near-interfacial V_O defect containing 2 added F atoms, a-HfO2 on a-In2O3, 5.4 angstroms inside the HfO2 (amorphous) from interface 1 / r²SCAN (remark: one site in one model; shallow levels aren't counted) / most stable charge state over the full EF range of the a-In2O3 bandgap 0.00 e